Simulation summary

Task: estimate the LAK on r²SCAN geometries result for an O atom (bonded to 2 Ga and 1 Zn; 2.68 Å from the defect) at interstitial H (charge +1; as a hydroxyl; nearest metals Zn at 2.5 Å, Ga at 2.6 Å, Zn at 2.6 Å, In at 2.6 Å and In at 2.8 Å) in underdense amorphous InGaZnO4 of density 4.75 g/cm³ (remark: such values missed their lab check; a learned potential made the glass; the sign means little, as η is near 1).
Answer: electric quadrupole coupling constant C_Q of the O-17 nucleus 4.38 MHz